DFT results

| Compound | System | Theory | Remark | Mean initial-state C 1s binding-energy shift (relative to the mean line inside the 4H-SiC) [eV] | Lowest initial-state C 1s binding-energy shift (relative to the mean line inside the 4H-SiC) [eV] | Highest initial-state C 1s binding-energy shift (relative to the mean line inside the 4H-SiC) [eV] |
|---|---|---|---|---|---|---|
| SiO2 on the polar faces of 4H-SiC | model's 83 C atoms bonded to four Si in the 4H-SiC in a stack | PBEsol on HSE06 geometries | atoms' shifts narrowly missed their lab check; one small model of the interface | -0.01 | -1.46 | 0.46 |